With RPBE-D3//r2SCAN+rVV10, we obtain for SiH2(NMe2)2 adsorbed on bare Ge(100), with buckled dimers (p(2×2)) (coverage 0.78 per nm², intact) (remark: the same calculation in r2SCAN+rVV10 missed its lab check) an adsorption energy (negative if bound) of -0.96 eV. With detailed balance with unit sticking on optB88-vdW//rev-vdW-DF2, we obtain for CH3 adsorbed on Si-terminated tetragonal WSi2(112) (remark: the same calculation in rev-vdW-DF2 missed its lab check on binding energies) a log10 of the desorption rate constant in s⁻¹ (200 °C) of -13.1, a log10 of the desorption rate constant in s⁻¹ (300 °C) of -8.0 and a log10 of the desorption rate constant in s⁻¹ (400 °C) of -4.5. Calculations on a vacancy of N next to interstitial H in wurtzite AlN in P63mc (charge +1, spin 1/2, about C1 symmetry, nucleus: Al with 3 N at 1.85 to 1.89 Å, with the most spin) with PBEsol on HSE06 geometries (remark: this charge is never the stable one; the isotropic part lacks core polarization) yield an isotropic ²⁷Al hyperfine coupling a of 243 MHz and an axial ²⁷Al hyperfine coupling b (A∥ = a + 2b) of 21.3 MHz. With PBEsol on r2SCAN geometries, we obtain for an extra Mo atom in amorphous SiO2 (charge +3, Fermi level at mid-gap, mean over cells' lowest sites) (remark: not checked against measurements; a learned potential made the glass) a solution energy (against bulk Mo) of 8.67 eV and a solution energy (against a free Mo atom) of 1.55 eV. With rev-vdW-DF2, we obtain for W(110) with adsorbed CHCO a net Bader charge on the adsorbate of -1.46 e, a work function change on adsorption (one adsorbate per 1.14 nm²) of 0.02 eV and a highest harmonic wavenumber of the adsorbate of 2963 cm-1. Calculations on the reaction imidazole → C3H3N2* + H* (by C-H scission, with the H going to the surface's N) on clean TiN(100) surface (surface cell area 1.16 nm²) with RPBE//r2SCAN+rVV10 (remark: not checked against measurements; its electronic state is in doubt) yield a reaction energy (from the separated reactants to the adsorbed products) of 0.65 eV. With r2SCAN, we obtain for an O atom (neighbours In at 2.14 Å (which has 6 O), In at 2.16 Å (6 O), In at 2.17 Å (6 O); 3.02 Å from the defect) at interstitial H (charge -1; as H on metal; nearest metals Zn at 1.7 Å, In at 1.8 Å, In at 3.1 Å, Zn at 3.1 Å and In at 3.3 Å) in amorphous oxide of In and Zn in the atomic ratio 1:1 (remark: such values missed their lab check; a learned potential made the glass; usually not the lowest form at this charge; includes a lasting rearrangement of the glass) a quadrupole coupling C_Q of ¹⁷O of 3.57 MHz and a field-gradient asymmetry η of 0.66. With HSE06, we obtain for an O vacancy holding one H in amorphous In-Ga oxide (In:Ga = 3:1) (mean of 3 sites, each with 4 In nearest neighbours) (remark: a learned potential made the glass; not checked against measurements; the RPA puts such levels lower in energy; leaves out sites that trap nothing; some of its traps are shallow in r2SCAN, and may ionise in a larger cell) a transition level below conduction band (+1/-1) of -1.12 eV and a transition level below conduction band (+1/-1, after any downhill hop at each charge) of -1.36 eV. With BEEF-vdW on rev-vdW-DF2 geometries, we obtain for an ordered monolayer of the thiol C12H26S (R-SH → RS* + ½ H2, R = dodecyl) on adsorbate-free Ag(111) surface (remark: this kind of calculation missed its lab check; without the metal adatoms that real thiolates bind) a packing density with the lowest energy per molecule (out of 3.97, 4.63 and 5.56) of 4.63 molecules/nm². Calculations on an O atom (bonded to 2 In and 1 Ga; 2.03 Å from the defect) at an O vacancy (charge 0; the missing O was bonded to 4 In; nearest metals In at 1.9 Å, In at 2.1 Å, In at 2.2 Å, Ga at 3.3 Å and In at 3.6 Å) in amorphous oxide of In and Ga in the atomic ratio 1:2 with r2SCAN (remark: such values missed their lab check; a learned potential made the glass) yield a quadrupole coupling C_Q of ¹⁷O of 5.16 MHz and a field-gradient asymmetry η of 0.52. Calculations on an isolated slab with 8 metal-atom layers built from bulk ferroelectric Pca21 HfO2 in the (101) orientation (c-axis polarization, per 36 Å² cell: 1 extra F⁻ on the positive side, 1 F in place of O on the negative side) with r2SCAN+rVV10 (remark: not checked against measurements) yield a mean bond length in cation layer 7 (counted from the polarization's positive face) of 2.127 Å and a mean bond length in cation layer 8 (counted from the polarization's positive face) of 2.046 Å. Calculations on the reaction Mo(PhEt)2 → Mo(PhEt)* + PhEt (Mo(PhEt)2 = bis(ethylbenzene)molybdenum) on a-SiO2 (4.1 OH/nm²) (surface cell area 1.45 nm²) with HSE06-D3(BJ)//r2SCAN+rVV10 (remark: r2SCAN+rVV10 missed its lab check on barriers; a lower path may exist; from a constrained structure, not a true saddle; one patch of a glass that a learned potential made; the slab has a lower form) yield an activation barrier (from the adsorbed state) of 2.49 eV and a transition-state energy (relative to the separated reactants) of 1.17 eV. Calculations on an ordered monolayer of the sulfonic acid C10H5F17O3S (R-SO3H → RSO3* + ½ H2, R = 1H,1H,2H,2H-perfluorodecyl) on adsorbate-free Cu(111) surface (2.6 molecules per square nanometre, with 1 in the computational cell) with BEEF-vdW on rev-vdW-DF2 geometries (remark: this kind of calculation missed its lab check; such changes were mostly too negative) yield a change in work function on coating of -0.12 eV. With r2SCAN+rVV10 on rescaled r2SCAN geometries, we obtain for interstitial H diffusion in trigonal ditantalum nitride in P-31m, trigonal (remark: not checked against measurements; reaching this path from the most stable site may cost more) a migration barrier for diffusion within the (001) plane (without zero-point energy) of 0.47 eV and a migration barrier for diffusion within the (001) plane (with zero-point energy from r2SCAN) of 0.55 eV. With HSE06 on r2SCAN geometries, we obtain for an O atom (bonded to 2 Ga and 1 Zn; 2.80 Å from the defect) at an O vacancy holding one H (charge -1; as H on metal; the missing O was bonded to 1 In and 2 Ga; nearest metals Ga at 2.0 Å, In at 2.1 Å, Ga at 2.2 Å, Ga at 2.6 Å and Ga at 3.4 Å) in amorphous phase of In-Ga-Zn-O with 2:3:1 cation stoichiometry (remark: such values missed their lab check; a learned potential made the glass; it may ionize in a larger cell; metals trap two of the electrons, and in HSE06 such forms are almost never as stable as charge +1) a quadrupole coupling C_Q of ¹⁷O of 5.52 MHz. With rev-vdW-DF2, we obtain for the reaction SiH2I2* → SiH2I* + I* on Si-terminated CoSi2(111) precovered with 16.1 Si per nm² (1.12 nm² cell) (remark: this method missed its lab check on clean surfaces' barriers) an activation barrier from the adsorbed reactant of 0.40 eV, a reverse activation barrier from the separately adsorbed products of 1.48 eV, an energy of the transition state relative to the gas-phase reactant of -0.12 eV and an energy of the transition state less that on the clean surface, both relative to the gas of 0.07 eV. Calculations on an O atom (in CO; bonded to C, and to Mo of the surface) of reacted COS (split into CO (on Mo) and S (on Mo)) on bare Mo(110) slab (adsorbate coverage of 0.89 per nm²) with PBEsol ΔSCF on r2SCAN+rVV10 geometries (remark: not checked against measurements; other products may be lower) yield a core-level O 1s binding-energy shift (relative to O bonded to C in gaseous COS, after adding the adsorbate-free surface's work function) of -4.58 eV. With r2SCAN, we obtain for Ti solute at the hcp Ru (21-31) twin boundary (with 1.07 solute atoms per square nanometre) (remark: this method missed its lab check) a segregation energy from its most stable site in bulk Ru (negative if bound) (most stable site) of -0.50 eV. Calculations on an Au(i) center in tetragonal molybdenum disilicide in I4/mmm, tetragonal with RPBE on r2SCAN geometries (remark: not checked against measurements; may not be converged with the cell's size) yield a solution energy (against bulk Au) of 5.63 eV. Calculations on [Hf(SO4)(OH)2(H2O)3] (solvent: water) (octahedral, singlet, ligand bound by 1 sulfuryl O; ligand, in any protonation state: sulfate) with ωB97M-V/SMD//B3LYP-D4 with 12 explicit outer waters yield a total intrinsic atomic orbital charge on the outer waters of 0.17 e. With PBE0-D3(BJ)//ωB97X-D3(BJ), we obtain for the gas-phase electron-impact dissociative ionization CrO2Br2 + e⁻ → Br⁺ + CrO2Br + 2e⁻ (remark: not checked against measurements; the double hybrid and the other functionals disagree) a thermochemical threshold energy at 0 K of 14.12 eV. With HSE06 + Boltzmann transport with a constant relaxation time, we obtain for orthorhombic Y3AlC3 in Pmma, orthorhombic (r2SCAN cell and atomic positions, with c > a > b) (remark: the same calculation in r2SCAN missed its lab check on Hall coefficients for a constant mean free path; without dispersion, so weakly bound layers or chains may lie too far apart; the mean Hall coefficient's sign depends on the scattering that is assumed; so anisotropic that a polycrystal's value can lie far from the mean) an ordinary weak-field Hall coefficient at 295 K (negative if electron-like) (field along a) of 0.835 ×10⁻¹⁰ m³/C, an ordinary weak-field Hall coefficient at 295 K (negative if electron-like) (field along b) of -3.66 ×10⁻¹⁰ m³/C, an ordinary weak-field Hall coefficient at 295 K (negative if electron-like) (field along c) of 0.158 ×10⁻¹⁰ m³/C and an ordinary weak-field Hall coefficient at 295 K (negative if electron-like) (averaged over directions) of -0.888 ×10⁻¹⁰ m³/C. With transition-state theory on r2SCAN+rVV10 (no better than guessing on published processes), we obtain for the initial uptake of Mo(CO)6 with no inhibitor on Si(100)-(2×1), with one Cl on each dimer atom versus amorphous SiO2 with 4.1 OH per nm² (precursor at 10 Pa) (remark: this method missed its lab check on sticking probabilities; first steps on ideal surfaces, not a film's selectivity; one patch of a glass that a learned potential made; the slab has a lower form; this approach missed its lab check on selectivity) a log10 of the uptake rate on Cl-terminated Si over that on SiO2 (150 °C) of -8.6, a log10 of the uptake rate on Cl-terminated Si over that on SiO2 (250 °C) of -6.6 and a log10 of the uptake rate on Cl-terminated Si over that on SiO2 (350 °C) of -5.3. Calculations on the gas-phase dissociative electron attachment e⁻ + Sn(OH)4 → Sn(OH)3 + OH⁻ with PBE0-D3(BJ)//ωB97X-D3(BJ) (remark: not checked against measurements) yield a thermochemical threshold energy at 0 K of 2.02 eV. Calculations on hydrogen interstitial (H_i) in a-In-Ga-Zn-O with In:Ga:Zn = 4:1:1 (-1 charge, hydroxyl H on an O linked to In at 2.14, 2.21 Å, next O at 1.81 Å from H) with r2SCAN (remark: a learned potential made the glass; this method's wavenumbers just missed their lab check) yield a harmonic O-H stretch wavenumber of 3340 cm-1, a O-H bond length of 0.985 Å and a Bader charge of H of 0.60 e. Calculations on an isolated slab with 2 metal-atom layers built from bulk ferroelectric Pca21 ZrO2 in the (111) orientation (polar axis along c, 4 H2O adsorbed on each surface per 46 Å² cell) with LDA on r2SCAN+rVV10 geometries (remark: not checked against measurements; includes the effect of the field from its faces' net charge) yield an excess energy per surface area (mean of both faces, relative to the crystal and free H2O at 0 K) of -0.669 J/m² and an energy relative to the bulk monoclinic (P21/c) phase and free H2O at 0 K of -437.7 meV per cation. Calculations on a nearest-neighbor Si(Ga)–Va(O) pair in monoclinic IGZO in P2/m, monoclinic (row-ordered Ga/Zn, charge state +1, at the O site coordinated by 2 Ga (1.88–2.15 Å) and 2 Zn (1.97 Å)) with r2SCAN (remark: such values missed their lab check, which had only other elements) yield an initial-state Ga 2p binding-energy shift from the perfect crystal (one atom 2.3 Å from the defect's centre) of 0.54 eV, an initial-state Zn 2p binding-energy shift from the perfect crystal (one atom 2.3 Å from the defect's centre) of 1.24 eV, an initial-state Zn 2p binding-energy shift from the perfect crystal (one atom 2.4 Å from the defect's centre) of 1.24 eV and an initial-state Ga 2p binding-energy shift from the perfect crystal (mean over 2 atoms 3.4 Å from the defect's centre) of 0.58 eV. Calculations on a S(O) center in hexagonal lanthanum oxide (site 1a, local environment La: 6, O: 6, mean bond length at the site 2.94 Å) with r2SCAN yield a distance from the S atom to its nearest neighbour, La (charge 0) of 2.86 Å and a displacement of the S atom from the lattice site (charge 0) of 0.00 Å. Calculations on CH3O* on Al/Co-terminated CoAl(110) (supercell area of 0.91 nm²) with optB88-vdW//rev-vdW-DF2 (remark: not checked against measurements; the surface itself rearranges; at best metastable in rev-vdW-DF2) yield a mean formation energy per adsorbate (13.2 per nm², against CH4(g), H2O(g) and H2(g)) of 0.74 eV. Calculations on Si–Si bond cleavage by aqueous HF2⁻ at the (100)-like SiH2-Si edge site of the H-terminated Si10 cage cluster (microsolvated by 3 extra waters, 1 mol/L etchant, associative route) with ωB97M-V/C-PCM//B3LYP-D4 (remark: this method missed its lab check; no saddle was found, so a constrained structure stands in for it) yield a Gibbs energy of the second transition state relative to the separated reactants (Si-Si breaks, 25 °C) of 93.8 kJ/mol. Calculations on one Pt atom on free-standing monolayer 1H-MoSe2 with two neighbouring empty Se columns with r2SCAN+rVV10 (remark: not checked against measurements; leaving the opening costs more) yield a barrier to pass through the sheet from where it lands of 0.23 eV. With RPBE-D3//r2SCAN+rVV10, we obtain for the CO2/Si(100) adsorption system, bare p(2×2) substrate with buckled dimers (0.85 intact molecules per nm²) (remark: the same calculation in r2SCAN+rVV10 missed its lab check) an adsorption energy (negative if bound) of -0.69 eV.